| Formula | Case | Functional | Remark | Si-Si bond length (min) [angstrom] | d_max(Si–Si) [angstrom] | Si–S bond length to the adsorbate [angstrom] |
|---|---|---|---|---|---|---|
| pristine p(2×2)-reconstructed Si(100) with buckled dimers | surface Si atom (bonded to 3 Si, and to S of the adsorbate; 0.5 Å below the adsorbate-free surface's top heavy atom) beside intact adsorbed H2S, surface coverage 0.85 nm⁻² | r2SCAN+rVV10 | at best metastable, as a reacted form is lower | 2.35 | 2.42 | 2.37 |